Simulation summary

[DD-r2SCANH with spin-orbit coupling] Cu3SbS3 [P212121]: excess of the least direct gap over the band gap by DD-r2SCANH = 0.18 eV
[DD-r2SCANH with spin-orbit coupling] tetragonal Hg2SnSe4 [I-4]: excess of the least direct gap over the band gap by DD-r2SCANH = 0.00 eV
[DD-r2SCANH with spin-orbit coupling] tetragonal CuZn2GaTe4 [I-42m]: excess of the least direct gap over the band gap by DD-r2SCANH = 0.03 eV
[DD-r2SCANH with spin-orbit coupling] Zn3WN4 [Pmn21]: excess of the least direct gap over the band gap by DD-r2SCANH = 0.15 eV